Q: What does rev-vdW-DF2 give for adsorbed CCHCHCHCCHC on Ru(10-11)?
A: The nearest surface Ru distance from adsorbate C is 1.99 Å and the length of the longest C-C bond within the adsorbed species is 1.45 Å.